Simulation summary

Within PBEsol, a neutral lanthanum interstitial (La$_{i}$) in La$_2$BiTe (I4$_1$/amd, #141) (32-atom cell, from the pure elements) is found to have an E$_f$ of 3.74 eV. Neutral gallium on the palladium site (Ga$_{Pd}$) in Ca$_2$Pd$_3$Ga (R-3m, #166) (24-atom cell, from the pure elements) was studied in LAK (remark: doubtful: it includes the strain energy of another functional's geometry), where its E$_f$ equals 0.53 eV. Within r2SCAN+SOC, neutral boron in an interstitial position (B$_{i}$) in HfPdZn$_4$ (P6/mmm, #191) (36-atom cell, from the pure elements) (remark: doubtful: it includes the strain energy of another functional's geometry) is found to have an E$_f$ of 1.05 eV. A neutral Hf vacancy (4-fold site) in a sheet of Hf2S3Te (36-atom cell, from the pure elements) was studied in HSE06 (remark: doubtful: it includes the strain energy of another functional's geometry), where its E$_f$ equals 6.58 eV. Within SevenNet-l3i5+D3(BJ) (machine-learned potential), neutral selenium on the gallium site (Se$_{Ga}$) (site 1 of 4) in Ga$_4$Al$_4$Se$_7$S (P3m1, #156) (48-atom cell, from the pure elements) is found to have an E$_f$ of 1.96 eV. Within r²SCAN, neutral tin on the gallium site (Sn$_{Ga}$) (4-fold site) in Ba$_5$Ga$_5$Sn (P-6m2, #187) (33-atom cell, from the pure elements) is found to have an E$_f$ of -0.07 eV. Within HSE06, a neutral vacant silicon site (Va$_{Si}$) (site 2 of 5) in GeSi$_2$ (P-4m2, #115) (48-atom cell, Si-rich) (remark: doubtful: it includes the strain energy of another functional's geometry) is found to have an E$_f$ of 3.49 eV. Within r²SCAN, a neutral vacant gallium site (Va$_{Ga}$) (site 1 of 2) in InGaN$_2$ (Amm2, #38) (32-atom cell, from the pure elements) is found to have an E$_f$ of 7.03 eV.